Calculated properties

At the r²SCAN level, monoclinic Cu2SnTe3 in Cc (Cc ordering) shows a density of 6.058 g/cm³, a mean distance to the nearest neighbour of 2.607 Å, a lattice constant a of 7.501 Å, a lattice constant b of 12.97 Å, a lattice constant c of 7.515 Å and a β of the conventional cell of 109.5 °. When Cu2SnTe3 (phase not stated) is measured, the density is 6.31 g/cm³ (X-ray).
At the GGA-PBEsol level, cubic Re7Fe in Fm-3m shows a density of 19.98 g/cm³, a mean distance to the nearest neighbour of 2.713 Å, a lattice constant a of 7.674 Å and a mean distance from the Re site to its 12 nearest neighbours of 2.713 Å.
At the GGA-PBEsol level, orthorhombic K2AgCl in Cmcm shows a density of 2.778 g/cm³, a mean distance to the nearest neighbour of 2.995 Å, a lattice constant a of 4.502 Å, a lattice constant b of 25.55 Å, a lattice constant c of 4.604 Å and a mean distance from the K site to its first shell of neighbours of 3.288 Å.
At the r²SCAN level, tetragonal AgIn6Sn in P4/mmm shows a density of 7.624 g/cm³, a mean distance to the nearest neighbour of 3.196 Å, a lattice constant a of 4.520 Å, a lattice constant c of 9.758 Å and a mean distance from the Sn site to its 12 nearest neighbours of 3.364 Å.
At the r²SCAN level, TiCoC2 in P4/nmm shows a density of 5.889 g/cm³, a mean distance to the nearest neighbour of 1.702 Å, a lattice constant a of 3.246 Å, a lattice constant c of 7.001 Å and a mean distance from the Ti site to its 5 nearest neighbours of 2.239 Å.
According to HSE, orthorhombic ordered PbSe0.5S1.5 in Cmmm has a density of 6.646 g/cm³, a mean distance to the nearest neighbour of 2.459 Å, a lattice constant a of 8.786 Å, a lattice constant b of 8.784 Å and a lattice constant c of 7.634 Å.
According to r²SCAN, cubic bismuth monotelluride in F-43m has a density of 6.026 g/cm³, a mean distance to the nearest neighbour of 3.111 Å, a lattice constant a of 7.186 Å and a shortest distance from Bi to another atom of 3.111 Å. In the lab, BiTe (tsumoite, P-3m1) shows a density of 8.23 g/cm³ (calculated from X-ray cell).
At the r²SCAN level, cubic Re3Si in Fm-3m shows a density of 17.36 g/cm³, a mean distance to the nearest neighbour of 2.632 Å, a lattice constant a of 6.077 Å and a mean distance from the Re site to its 8 nearest neighbours of 2.632 Å.